Simulation summary

α-cristobalite SiO₂(101) with single silanols (one OH per surface Si) at 4.9 per nm², reaction O-Sb(OEt)2* + Sb(SiMe3)3 → O-Sb(OEt)(Sb(SiMe3)2)* + SiMe3(OEt) (ligand swap with a co-reactant; following O-H* + Sb(OEt)3 → O-Sb(OEt)2* + EtOH; the grafted Sb is bonded to one O of the surface), A = 1.63 nm² per surface cell by rev-vdW-DF2//r²SCAN+rVV10 (remark: not checked against measurements) => adsorption energy before reaction (negative if bound) -0.78 eV, reaction energy (from the separated reactants to the separated products) -0.67 eV, reaction energy (from the separated reactants to the separated products, at the best site found) -1.00 eV, reaction energy (from the separated reactants to the adsorbed products, before desorption) -0.50 eV
Ge(110):F (1 F per top Ge), etch step (*Ge)(*GeF)2GeF + H2O(g) → (*Ge)(*GeF)2Ge(OH) + HF(g) (H2O replacing F), simulation cell of 1.36 nm² by r²SCAN+rVV10 (remark: not checked against measurements) => adsorption energy before reaction (negative if bound) -0.63 eV, reaction energy (from the separated reactants to the separated products) 0.02 eV, reaction energy (from the separated reactants to the adsorbed products, before desorption) -0.30 eV, desorption energy of the gaseous product 0.32 eV
Cl:Si(001)-2×1, reaction P(SiH3)3(g) + Cl* → P(SiH3)2* + SiH3Cl(g) (exchange with a surface group; the two bonds swap partners) at a surface Si atom, in-plane supercell area of 2.36 nm² by rev-vdW-DF2//r²SCAN+rVV10 (remark: not checked against measurements) => adsorption energy before reaction (negative if bound) -0.35 eV, reaction energy (from the separated reactants to the separated products) -0.06 eV, reaction energy (from the separated reactants to the adsorbed products, before desorption) 0.21 eV
hydroxylated α-Al2O3(0001), with 15.3 bridging OH per nm², reaction O-H* + SiH3Me → O-SiH2Me* + H2 (first ligand exchange), 1.37 nm² cell by HSE06-D3(BJ)//r²SCAN+rVV10 (remark: not checked against measurements) => adsorption energy before reaction (negative if bound) -0.45 eV, reaction energy (from the separated reactants to the separated products) -0.81 eV, reaction energy (from the separated reactants to the separated products, at the best site found) -1.07 eV, reaction energy (from the separated reactants to the adsorbed products, before desorption) -0.93 eV, desorption energy of the gaseous product 0.12 eV